crystal & symmetry & system & functional & remark & ΔH$_f$ [eV atom⁻¹] \\
\hline
rhombohedral YSc$_2$GaN$_4$ & R-3m, no. 166 & R-3m ordered phase, 20% dissimilar pairs & DFT-PBEsol & doubtful: it includes the strain energy of another functional's geometry & -1.49 \\
PdNi3Si4 & Pm & - & DFT (LDA) & doubtful: it includes the strain energy of another functional's geometry & -0.56 \\
orthorhombic ScTiCu$_2$ & Pmm2, no. 25 & - & PW91 & doubtful: it includes the strain energy of another functional's geometry & -0.12 \\
NaMg14V & P-6m2 & - & MACE-MPA-0 (machine-learned potential) & - & 0.11 \\
monoclinic Li$_2$AgF$_3$ & C2/m, no. 12 & - & PET-MAD-S 1.6 (machine-learned potential) & doubtful: it relaxed to a cell whose proportions differ from the given one's by over 8% & -2.43 \\
AsTe & Fm-3m & - & r²SCAN+D3(BJ) & - & 0.12 \\
trigonal SnSiO$_4$ & P-3m1, no. 164 & - & SCAN & doubtful: it includes the strain energy of another functional's geometry & -2.04 \\
tetragonal Ni$_6$SbSe$_2$ & I4mm, no. 107 & - & DFT-PBEsol & - & -0.24 \\
Ca3ZrOsO7 & I4mm & - & SevenNet-0 (machine-learned potential) & - & -2.45 \\
Zn3GeSSe2Te & Pm & - & optB86b-vdW & - & -0.47 \\
cubic HfNF & F-43m, no. 216 & - & DFT-PBE & - & -2.33 \\
In2SeS & P-3m1 & - & LAK & doubtful: it includes the strain energy of another functional's geometry & -0.76 \\
orthorhombic Zr$_2$NbO$_6$ & Immm, no. 71 & - & SevenNet-0 (machine-learned potential) & - & -2.96 \\
monoclinic SnGe$_2$C$_3$ & Cm, no. 8 & - & PET-MAD-S 1.6 (machine-learned potential) & - & 0.53 \\
rhombohedral Mo$_3$Cr$_3$Sn$_2$ & R32, no. 155 & - & DFT (r2SCAN) & - & 0.29 \\
double perovskite Ca2FeOsO6 & P21/c & - & PBE+U & - & -2.37 \\